Computed values

gas-phase dissociation SiCl(OMe)⁺ → SiCl + OCH3⁺ (rearranged) | ωB97M-V//ωB97X-D3(BJ) (remark: not checked against measurements) | dissociation energy at 0 K 2.84 eV
Mo(110) with one threefold-site O atom per two top-layer Mo atoms (2×1 periodicity), surface Mo atom (bonded to O and 10 Mo, and to Zn of the adsorbate; 1.2 Å below the adsorbate-free surface's top heavy atom; one of 2 alike) beside reacted ZnEt2 (split into C2H5Zn (on Mo) and C2H5 (on Mo)), surface concentration Γ = 0.89 nm⁻² | r2SCAN ΔSCF on r2SCAN+rVV10 geometries (remark: its lab check passed, but had no case like this; other products may be lower) | core-level Mo 3d5/2 binding energy (from the Fermi level, calibrated to one measured line) 227.91 eV | core-level Mo 3d5/2 binding-energy shift (relative to the substrate's own line) 0.02 eV | initial-state part of the Mo 3d5/2 shift (relative to the substrate's own line) 0.12 eV | final-state (screening) part of the Mo 3d5/2 shift (relative to the substrate's own line) -0.10 eV
beta-silicon nitride, Ptᵢ, most stable configuration on the diffusion path | r2SCAN meta-GGA (remark: not checked against measurements) | lowest principal value of the elastic dipole (positive if it expands the crystal) (charge 0) 4.7 eV | middle principal value of the elastic dipole (positive if it expands the crystal) (charge 0) 4.7 eV | highest principal value of the elastic dipole (positive if it expands the crystal) (charge 0) 8.4 eV
Si(111), with one H on each top Si atom, etch step (*Si)3Si• + CCl4(g) → (*Si)3SiCl + CCl3(g) (the dangling bond taking Cl from CCl4), 1.15 nm² cell | r2SCAN+rVV10 | change in the cell's outward dipole (after the step, with any gaseous product gone, from the surface before the step) -0.12 e Å
ordered Hf₀.₅Zr₀.₅O₂ [Pc], Au(Hf), polar orthorhombic phase, Hf and Zr in alternate (001) planes, charge -3, atom: O with 1 Au at 2.02 Å, 2 Zr at 2.05 to 2.50 Å, 1 Hf at 2.19 Å and 2 O at 2.44 to 2.48 Å, 2.0 Å from the defect | r2SCAN meta-GGA | Bader charge of O (ground state) -1.20 e | change in the Bader charge of O (from the perfect crystal) 0.12 e
gas-phase dissociative ionization e⁻ + GeMe2Br2 → GeMe2Br⁺ + Br + 2 e⁻ | ωB97M-V//ωB97X-D3(BJ) (remark: not checked against measurements) | thermochemical threshold energy at 0 K 10.40 eV
a single Ru adatom on α-cristobalite SiO2(101) with 4.9 single silanols per nm², unreacted with the surface | HSE06+D3(BJ)//r2SCAN+rVV10 (remark: the same calculation in r2SCAN+rVV10 missed its lab check; may include a change of the surface itself; rests on an intact structure that is metastable against reacting with the surface) | binding energy against the free atom (positive if bound) 0.50 eV
adsorbed CH₂CNC on Ru(0001) | rev-vdW-DF2 | net Bader charge on the adsorbate -0.94 e | work function change on adsorption (one adsorbate per 1.02 nm²) -0.02 eV | highest harmonic wavenumber of the adsorbate 3045 cm-1
cobalt incorporated on the molybdenum sublattice at the [1-10]-axis (112) symmetric tilt grain boundary of C11b-phase MoSi₂, 1.22 at/nm² of solute | RPBE (remark: not checked against measurements) | segregation energy from the same sort of site in bulk MoSi2 (negative if bound) (most stable site) -0.61 eV
conversion of MoNF₄* and H* to MoNF₃* and HF* on the mixed Mo–N termination of β-Mo₂N(001) | rev-vdW-DF2 | Mo-F distance in the transition state (breaking bond) 3.40 Å | F-H distance in the transition state (forming bond) 1.21 Å | magnitude of the transition state's imaginary frequency (rigid slab) 998 cm-1 | net Bader charge on the adsorbate in the transition state -1.65 e | zero-point correction to the forward barrier -0.07 eV
Sr3Al2Si2 [Immm], r2SCAN structure, axes a < b < c | r2SCAN meta-GGA | mean Fermi velocity 4.84 ×10⁵ m/s
Si₃₆N₂₂C₂₈H₅₄ model of a-SiCN:H at 39 at% H, reaction Si-H + NH3 → Si-NH2 + H2 of one molecule with one Si-H bond, at one 1.49 Å bond picked for a low product, with the attacked Si bonded to 1 H, 2 N and 1 C, and the leaving H to 1 Si | PBE0-D3(BJ) on r2SCAN+rVV10 geometries (remark: the same calculation in r2SCAN+rVV10 missed its lab check on reaction energies; the glass is a bond-switching model) | reaction energy (from the free gas and the empty glass, with the by-product removed to the gas, negative if favourable) -0.62 eV